{"formula": "TlSmW2O8", "sg": "C2/c", "xc": "DD-r2SCANH", "remark": "4f levels left out", "DD-r²SCANH E_g(min. direct) − E_g(fundamental) [eV]": 0.10}
{"formula": "rhombohedral Bi6TeO12", "sg": "R-3, rhombohedral", "xc": "DD-r2SCANH with spin-orbit coupling", "DD-r²SCANH E_g(min. direct) − E_g(fundamental) [eV]": 0.26}
{"formula": "trigonal LiAgTiF6", "sg": "P-31c, trigonal", "xc": "DD-r2SCANH with spin-orbit coupling", "DD-r²SCANH E_g(min. direct) − E_g(fundamental) [eV]": 0.02}
{"formula": "monoclinic BaGeO3", "sg": "P21/c, monoclinic", "xc": "DD-r2SCANH with spin-orbit coupling", "DD-r²SCANH E_g(min. direct) − E_g(fundamental) [eV]": 0.01}